{"compound": "one platinum atom incorporated in delta-phase Ni2Si at the silicon lattice site 3.1 Å below the (100) surface terminated by nickel", "system": "c > a > b cell setting", "method": "rev-vdW-DF2", "remark": "a whole plane shifted sideways, so it may depend on the slab's size", "height h of Pt above the top atoms of the bare surface [Å]": -2.91, "Pt off-centering distance [Å]": 0.19, "shortest Pt–Ni distance [Å]": 2.43, "shortest Pt–Si distance [Å]": 2.48, "net Bader charge of Pt [e]": -0.68, "largest shift in a host atom's position [Å]": 0.75}
{"compound": "gas-phase dissociative ionization e⁻ + ZnMe2(NHMe2) → ZnMe2 + HNMe2⁺ + 2 e⁻", "method": "B2GP-PLYP-D3(BJ)//ωB97X-D3(BJ)", "remark": "not checked against measurements", "thermochemical threshold at 0 K [eV]": 8.57}
{"compound": "Ru(CO)4* → Ru(CO)3* + CO* on Ru(0001) precovered with 7.9 O atoms/nm²", "system": "lateral cell area: 1.02 nm²", "method": "harmonic transition-state theory on r2SCAN+rVV10//rev-vdW-DF2", "remark": "the same calculation in rev-vdW-DF2 missed its lab check on clean surfaces' barriers", "decadic logarithm of the forward rate coefficient in s⁻¹ at 200 °C": 10.5, "decadic logarithm of the forward rate coefficient in s⁻¹ at 300 °C": 10.9, "decadic logarithm of the forward rate coefficient in s⁻¹ at 400 °C": 11.2, "log10 of the site-normalized backward rate constant in s⁻¹ at unit coverages, 300 °C": 9.3, "log10 γ (reaction probability per gas-phase collision with the surface, no blocking by the layer, 300 °C)": 0.0}
{"compound": "substitutional Pt on one Si site 0.4 Å below the Si-terminated NbSi2(10-12) surface", "method": "RPBE on rescaled rev-vdW-DF2 geometries", "remark": "the same calculation in rev-vdW-DF2 missed its lab check on pure metals", "E_sub (Pt replacing Si, solid Pt and Si as references) [eV]": 0.29, "segregation energy ΔE_seg referenced to a like site 4.1 Å beneath the surface (negative values favour this site) [eV]": -0.77}
{"compound": "gas-phase dissociative ionization e⁻ + ZnH(SMe) → ZnH⁺ + SMe + 2 e⁻", "method": "PBE0-D3(BJ)//ωB97X-D3(BJ)", "remark": "not checked against measurements", "thermochemical threshold at 0 K [eV]": 11.19}
{"compound": "anatase (O2Ti)", "system": "titanium-site magnesium, charge -1, spin 1/2, about C2v symmetry, nucleus: Mg with 6 O at 2.01 to 2.18 Å, part of the defect, 2.18 Å from the atom with the most spin", "method": "r2SCAN on HSE06 geometries", "remark": "this charge is never the stable one", "magnesium-25 quadrupole coupling constant eQV_zz/h [MHz]": 4.88, "net spin within the atom's Voronoi cell [electrons]": -0.002}
{"compound": "NiAl", "space_group": "Pm-3m", "system": "S on Ni's site", "method": "DFT-PBEsol", "remark": "not checked against measurements", "formation energy relative to the most stable S site in the extreme Ni-rich limit, where a native defect has zero formation energy [eV]": 1.13, "formation energy relative to the most stable S site in the extreme Al-rich limit, where a native defect has zero formation energy [eV]": 0.00, "relative formation energy of S (most stable site = 0) at chemical potentials midway between the two limits [eV]": 0.14}
{"compound": "amorphous In-Ga-Zn-O (In:Ga:Zn = 2:3:1)", "system": "O atom (bonded to 4 In; 3.71 Å from the defect) at interstitial H (charge +1; as a hydroxyl; nearest metals In at 2.7 Å, In at 2.8 Å, In at 2.9 Å, In at 2.9 Å and In at 3.0 Å)", "method": "DFT (r2SCAN)", "remark": "not checked against measurements; a learned potential made the glass; without the cell's charged background, about 0.2 eV higher per unit of positive charge; with the core hole its sign may differ", "initial-state O 1s binding energy relative to the average for oxygen in the defect-free film [eV]": -0.17, "change in the atom's initial-state O 1s binding energy on introducing the defect [eV]": 0.25}
{"compound": "Mo(NO) on Mo(110)", "method": "r2SCAN+rVV10//rev-vdW-DF2", "remark": "the same calculation in rev-vdW-DF2 missed its lab check; a ligand is bound by another atom than usual; some starts fell apart, so it may be short-lived", "formation energy taking Mo(s), NH3(g), H2O(g) and H2(g) as the reference states [eV]": 1.71}
{"compound": "reaction Co(acac)* + H* → Co* + Hacac* on Al/Co-terminated CoAl(110)", "system": "Hacac: acetylacetone (enol), acac: acetylacetonate", "method": "harmonic transition-state theory on rev-vdW-DF2", "remark": "this method missed its lab check on barriers; the program warned about an electronic state; only an estimate, as no saddle converged", "log10 of the forward rate coefficient in s⁻¹ per surface site at 200 °C, for unit coverages of the reactants": -12.2, "log10 of the forward rate coefficient in s⁻¹ per surface site at 300 °C, for unit coverages of the reactants": -7.6, "log10 of the forward rate coefficient in s⁻¹ per surface site at 400 °C, for unit coverages of the reactants": -4.3, "log10 of the site-normalized backward rate constant in s⁻¹ at unit coverages, 300 °C": 3.3}
{"compound": "a 3-atom In cluster on monolayer WSe2", "system": "lowest form found, unreacted with the surface", "method": "DFT-PBEsol", "remark": "the same calculation in r2SCAN+rVV10 missed its lab check", "E_b = [n E_adatom/slab − E_cluster/slab − (n − 1) E_slab]/n [eV]": 0.50, "reaction energy for cluster(N) → cluster(N−1) + isolated adatom, all adsorbed [eV]": 0.93, "E_bind per atom, free-atom reference (positive = stable) [eV]": 1.47}
{"compound": "the reaction CH3CCCCH3* → CH3CC* + CH3C* on Al-terminated RuAl(100)", "method": "harmonic transition-state theory on rev-vdW-DF2", "remark": "this method missed its lab check on barriers; the saddle has no imaginary mode on a rigid slab", "decadic logarithm of the forward rate coefficient in s⁻¹ at 200 °C": -0.9, "decadic logarithm of the forward rate coefficient in s⁻¹ at 300 °C": 1.5, "decadic logarithm of the forward rate coefficient in s⁻¹ at 400 °C": 3.1, "log10 of the site-normalized backward rate constant in s⁻¹ at unit coverages, 300 °C": 10.8}